DFT results

compound  space group  case  method  surface energy [J m-2]
TiWC2  P63/mmc  (10-11) surface  DFT-r2SCAN  2.98